DFT results

Within HSE06, tetragonal B2 Nb1 Ta1 (P4/mmm) is found to have an average DOS within approximately ±0.4 eV of the Fermi level of 0.154 states/eV per atom and a formation energy referenced to the Fm-3m phases of TaB and NbB of -1.264 meV atom⁻¹.
An I<sub>S</sub> center (site 1 of 6) in trigonal S3 Se1 V1 W1 (P3m1) (1 in 18) was studied in r²SCAN+D3(BJ)-ATM, where its average DOS within approximately ±0.4 eV of the Fermi level equals 0.272 states/eV per atom, its spin polarization near E<sub>F</sub> equals -42.75 %, its net magnetic moment of the simulation cell (spin only) equals 5.015 μB and its largest local spin magnetic moment μ<sub>spin</sub> equals 0.845 μB.